First-principles data

| Formula | Space group | Method | Computed absorption onset relative to the band gap [eV] | Energy at which direct absorption first reaches 10 per micrometre [eV] | Optical absorption coefficient for vertical transitions at a wavelength of 589 nm [per μm] | Theoretical maximum power conversion efficiency of a 0.5 μm thick solar cell from direct absorption [%] |
|---|---|---|---|---|---|---|
| MnSe5 | P2/m, #10 | r2SCAN+rVV10 shifted to the HSE06 gap | 0.37 | 1.07 | 59 | 9.9 |